α-MoB2 (P6/mmm); HSEsol; calculated energy gap 0.0 eV; vs experiment: band gap 0 eV (hexagonal, metallic, no gap)
intermetallic Ir3Co (I4/mmm); HSE06; calculated energy gap 0.0 eV
intermetallic Pt2Co (I4/mmm); LDA; calculated energy gap 0.0 eV
ordered HfTe0.5Se0.5 (Pmc2_1); MS-PBEl; calculated energy gap 0.0 eV
ZrTiSSe3 (Cm); HSE06+D3(BJ); calculated energy gap 0.2 eV
β-RbCuC2; TPSS; calculated energy gap 2.1 eV
barium molybdenum tungsten oxide Ba2MoWO8 (I-4), superlattice with a 1 + 1 repeat; MS2; calculated energy gap 4.6 eV
CdHgC2N4 (R-3m), superlattice with a 2 + 2 repeat; LDA; calculated energy gap 1.1 eV
PdPtB (Pmn21), 1 + 1 superlattice; HSE06; calculated energy gap 0.0 eV
Nd2InAl (P4/mmm); HSE06 (remark: doubtful: the cell isn't fully relaxed); calculated energy gap 0.0 eV
Ir2Ni3 (I4/mmm); PBEsol+DMFT; calculated energy gap 0.0 eV
HfZrNi2Cu2Al2 (P-3m1), superlattice with a 2 + 2 repeat; PBEsol; calculated energy gap 0.0 eV